Calculated properties

At the r2SCAN+rVV10 with HSE06 band edges level, Fm-3m TbAs(100)/P6<sub>3</sub>/mmc InSe(0001) (remark: this method failed a lab check: a barrier's change between two metals on one substrate; 4f levels left out) shows an n-type Schottky barrier height of -0.365 eV and a p-type Schottky barrier height of 1.49 eV.
According to r2SCAN+rVV10 with HSE06 band edges, the RuO<sub>2</sub>(110)/single-layer GaSe junction (remark: this method failed a lab check: a barrier's change between two contacts, against spectra) has an n-type Schottky barrier height of 2.06 eV and a p-type Schottky barrier height of 0.926 eV.
According to r2SCAN+rVV10 with HSE06 band edges, R32 Ni<sub>3</sub>Se<sub>2</sub>(10-11)/Fm-3m BaS(100) (remark: this method failed a lab check: a barrier's change between two metals on one substrate) has an n-type Schottky barrier height of 1.46 eV and a p-type Schottky barrier height of 1.60 eV.
At the r2SCAN+rVV10 with HSE06 band edges level, Pnma Ni2Si(001) on F-43m LiAlGe(110) (remark: this method failed a lab check: a barrier's change between two metals on one substrate) shows an n-type Schottky barrier height of 0.205 eV and a p-type Schottky barrier height of 0.120 eV.
According to r2SCAN with HSE06 band edges, CdS(10-10) contacted by ErSi (remark: this method failed a lab check: a barrier's change between two contacts on one III–V crystal; this method failed a lab check: a barrier's change between two nitrides or other such compounds on Si or Ge; 4f levels left out) has an n-type Schottky barrier height of 0.179 eV and a p-type Schottky barrier height of 1.98 eV.
At the r2SCAN+rVV10 with HSE06 band edges level, P6/mmm TaB<sub>2</sub>(10-11)/Fm-3m MgO(100) (remark: this method failed a lab check: a barrier's change between two metals on one substrate) shows an n-type Schottky barrier height of 3.14 eV and a p-type Schottky barrier height of 3.56 eV.
According to r2SCAN+rVV10 with HSE06 band edges, the Sn(101)/single-layer ZrS<sub>3</sub> junction (remark: this method failed a lab check: a barrier's change between two contacts, against spectra) has an n-type Schottky barrier height of 0.122 eV and a p-type Schottky barrier height of 1.90 eV.
At the r2SCAN+rVV10 with HSE06 band edges level, I4/mmm Y<sub>2</sub>BiO<sub>2</sub>(001)/Fd-3m MgAl<sub>2</sub>O<sub>4</sub>(100) (remark: this method failed a lab check: a barrier's change between two metals on one substrate) shows an n-type Schottky barrier height of 3.28 eV and a p-type Schottky barrier height of 3.99 eV.